Calculated properties

According to DFT (PBE), Ti2RuFeO6 (titanium ruthenium iron oxide) (R3) has a DOS spin polarization near E_F of -99.28 % and a maximum spin magnetic moment on a single atom of 3.337 Bohr magnetons. According to rev-vdW-DF2, beta-H2CoO2 (under biaxial strain of -1% in the (0001) plane) has a DOS spin polarization near E_F of -99.88 %, a maximum spin magnetic moment on a single atom of 2.609 Bohr magnetons, an energy relative to the unstrained structure of 0.605 meV per atom and an average in-plane stress (σ_xx + σ_yy)/2 (tensile > 0) of -1.652 GPa. At the DFT (PBEsol) level, a sheet of FeAlO2Cl2 (remark: not the ground state) shows a DOS spin polarization near E_F of -28.19 % and a maximum spin magnetic moment on a single atom of 3.618 Bohr magnetons. According to LAK, Pt4GeV (P-6m2) has a DOS spin polarization near E_F of 47.51 % and a maximum spin magnetic moment on a single atom of 1.575 Bohr magnetons. According to r2SCAN+rVV10, Fe2Co3Ag3 (P4mm) (remark: doubtful) has a DOS spin polarization near E_F of -67.02 %. At the DFT (PBE) level, Nd2SbO2 (I4/mmm) (under biaxial strain of -2% in the (110) plane) shows a DOS spin polarization near E_F of 90.99 % and a maximum spin magnetic moment on a single atom of 2.877 Bohr magnetons. At the DFT-LDA level, ordered Sr0.5Ba0.5RuO3 (P4/mmm) shows a DOS spin polarization near E_F of 7.66 %. According to DFT (PBE), MnGaGe (P4/nmm) (-0.5% biaxial strain in the (100) plane) (remark: doubtful) has a DOS spin polarization near E_F of -35.17 %. At the DFT (PBE) level, intermetallic Mn2CoPd (P4/mmm) (remark: doubtful) shows a DOS spin polarization near E_F of 52.68 %. According to WC, intermetallic CoFe (Fd-3m) has a DOS spin polarization near E_F of -21.28 % and a maximum spin magnetic moment on a single atom of 2.252 Bohr magnetons. As measured, Fe0.5Co0.5 (alloy) has an ordered moment of 2.9 μB (for Fe, neutron diffraction). At the rev-vdW-DF2 level, BiMnO3 (bismuth manganese trioxide) (P4mm) shows a DOS spin polarization near E_F of 24.18 %, a maximum spin magnetic moment on a single atom of 3.480 Bohr magnetons and an energy relative to the R3m phase of 19.76 meV per atom. As measured, BiMnO3 (monoclinic perovskite, C2) has an ordered moment of 3.2 μB (for Mn, 20 K, neutron powder diffraction). According to RPBE, a 2D sheet of VSSe has a DOS spin polarization near E_F of -3.37 %. At the BLYP level, CrMnTe2 (chromium manganese telluride) (R3m) (remark: doubtful: the average over energy may be far from the value at the Fermi level itself, and can even change the other way) shows a DOS spin polarization near E_F of 98.21 %. At the DFT (PBE) level, VN (Fm-3m) (on the lattice of NbN) (remark: doubtful) shows a DOS spin polarization near E_F of 69.92 % and a maximum spin magnetic moment on a single atom of 1.342 Bohr magnetons. At the DFT (PBE) level, intermetallic MnCo4Ni3 (P-4m2) (-2% uniaxial strain parallel to [001]) (remark: doubtful) shows a DOS spin polarization near E_F of -47.60 %. According to DFT (PBEsol), Cu2CdSnO4 (copper cadmium tin oxide) (P-3m1) (at 5 GPa) (remark: doubtful) has a DOS spin polarization near E_F of -43.70 %.